Calculated properties

the study of a defect (r²SCAN, against HSE06's band edges) predicts that an interstitial hydrogen atom (Hᵢ) in Ba₂AcZr₃AsO₈ (Pmma) has a defect formation energy E_f (EF at midgap, most favorable chemical potentials) of 1.16 eV. the study of a defect (r²SCAN, against HSE06's band edges) gives interstitial H in BaHfV2O8 (C2/m) a defect formation energy E_f (EF at midgap, most favorable chemical potentials) of -0.14 eV. the study of a defect (r²SCAN+rVV10, against HSE06's band edges) predicts that an interstitial hydrogen atom (Hᵢ) in BaSc₂Te₄ (Pnma) has a defect formation energy E_f (EF at midgap, most favorable chemical potentials) of 1.89 eV. the study of a defect (r²SCAN+rVV10, against HSE06's band edges) predicts that a phosphorus substitutional on sulfur (P_S) in alpha-arsenic(II) sulfide has a defect formation energy E_f (EF at midgap, most favorable chemical potentials) of 1.33 eV.